Y6BS5 (space group C2/m), (010) surface, 11.6 Å film by r2SCAN -> mean distance to the nearest neighbour 2.638 Å, distance between the film's outermost nuclei 9.867 Å, shortest distance between two atoms 2.458 Å
trigonal SrGeTeO6 (11-20) (space group P312, trigonal), film thickness 10.2 Å by HSE06 -> mean distance to the nearest neighbour 1.917 Å, distance between the film's outermost nuclei 9.798 Å, shortest distance between two atoms 1.679 Å
tetragonal HfWO4 (100) (space group P4/nmm, tetragonal), film thickness 7.1 Å by r2SCAN -> mean distance to the nearest neighbour 2.007 Å, distance between the film's outermost nuclei 5.971 Å
tetragonal Cd4MnS4Se (100) (space group I-4, tetragonal), film thickness 4.6 Å by HSE06 -> mean distance to the nearest neighbour 2.403 Å, distance between the film's outermost nuclei 3.588 Å, shortest distance between two atoms 2.360 Å
Cr2AlB2 MAB phase (100), film thickness 8.7 Å by PBEsol -> mean distance to the nearest neighbour 2.001 Å, distance between the film's outermost nuclei 7.282 Å, shortest distance between two atoms 1.723 Å
monoclinic In3Se2S2 (010) (space group C2/m, monoclinic), film thickness 7.7 Å by r2SCAN -> mean distance to the nearest neighbour 2.559 Å, distance between the film's outermost nuclei 8.318 Å, shortest distance between two atoms 2.501 Å
Sc2NiAl4Si2, (001) surface slab, film thickness ~9 Å, plane indexed on the ordered lattice, Mg replacing the outermost Sc atoms by PBEsol -> mean distance to the nearest neighbour 2.567 Å, height between the outermost atoms 7.264 Å, distance from a replaced site to the nearest atom of the rest of the film 2.846 Å
monoclinic Ca3Pd2As4 (110) (space group C2/m, monoclinic), film thickness 8.1 Å by r2SCAN -> mean distance to the nearest neighbour 2.568 Å, distance between the film's outermost nuclei 6.266 Å, shortest distance between two atoms 2.361 Å
trigonal BaSc2S3 (11-20) (space group P-3m1, trigonal), film thickness 5.7 Å by r2SCAN -> mean distance to the nearest neighbour 2.620 Å, distance between the film's outermost nuclei 4.481 Å, shortest distance between two atoms 2.453 Å
trigonal Rb2AgRhCl6 (11-20) (space group P-3m1, trigonal), film thickness 10.4 Å by r2SCAN -> mean distance to the nearest neighbour 2.568 Å, distance between the film's outermost nuclei 10.29 Å, shortest distance between two atoms 2.354 Å
monoclinic Sn3S4Se2 (space group C2/m, monoclinic), 2D sheet, 2L by r2SCAN+D3(BJ) -> mean distance to the nearest neighbour 2.596 Å, height between the outermost atoms 9.312 Å, mean spacing of the layers 6.097 Å
tetragonal Ga6Sn (101) (space group P4/nbm, tetragonal), film thickness 11.8 Å by PBEsol -> mean distance to the nearest neighbour 2.682 Å, distance between the film's outermost nuclei 10.39 Å, shortest distance between two atoms 2.553 Å